| crystal | space group | system | functional | remark | γ_surf [J/m²] |
|---|---|---|---|---|---|
| tetragonal Y2H3Se | No. 129 | (001) facet | r2SCAN+rVV10 | - | 0.37 |
| tetragonal ThBi2 | No. 129 | (110) facet | PBE | - | 0.66 |
| tetragonal BaIr2P2 | No. 139 | (001) facet | PBE | - | 0.55 |
| tetragonal LiPr2Ni2 | No. 127 | (100) facet, spin-restricted | r2SCAN | - | 0.95 |
| NiZnSb | F-43m | (100) surface, no spin | PBE | - | 1.11 |
| cubic Sc3PbO | No. 221 | (111) facet | r2SCAN | - | 0.83 |
| BaNi2Ge2 | I4/mmm | (001) surface, no spin | r2SCAN+rVV10 | - | 0.99 |
| tetragonal ditantalum boride (Ta2B) | No. 140 | (211) facet | r2SCAN | - | 3.25 |
| cubic LiPtAl2 | No. 225 | (111) facet, differently terminated | r2SCAN | - | 1.28 |
| cubic lutetium dihydride | - | (110) facet | PBE | - | 1.24 |
| rhombohedral bismuth magnesium titanate (Bi2MgTiO6) | No. 146 | (02-21) facet | r2SCAN | perhaps lowered by a distortion | 0.92 |
| BaGa2SiTe6 | I222 | (110) surface | r2SCAN+rVV10 | - | 0.23 |
| Ca2Y3Pb3 | P63/mcm | (0001) surface, another cut | PBE | - | 0.73 |
| NaLa5H5S4 | R3m | (01-18) surface | r2SCAN | - | 0.64 |
| monoclinic Pb5Sn4Te10 | No. 12 | (20-3) facet | r2SCAN | - | 0.26 |
| La5P4Se | Immm | (001) surface | r2SCAN+rVV10 | - | 1.05 |
| rhombohedral calcium carbodiimide (CaCN2) | No. 166 | (01-12) facet | r2SCAN+rVV10 | - | 0.59 |
| hexagonal BaIr3B2 | No. 191 | (10-11) facet | r2SCAN | - | 1.28 |
| cubic ScRh3C | No. 221 | (100) facet | r2SCAN | - | 1.89 |
| hexagonal NbAu2 | No. 191 | (11-20) facet | r2SCAN | - | 1.90 |
| monoclinic AuInCl6 | No. 5 | (11-2) facet | r2SCAN+rVV10 | perhaps lowered by a distortion | 0.20 |
| trigonal Cd3I2 | No. 164 | (0001) facet | r2SCAN+rVV10 | - | 0.10 |
| trigonal Cs2CaTe2 | No. 164 | (11-21) facet | r2SCAN+rVV10 | perhaps lowered by a distortion | 0.12 |
| cubic ScMoRu2 | No. 225 | (110) facet | r2SCAN+rVV10 | - | 2.15 |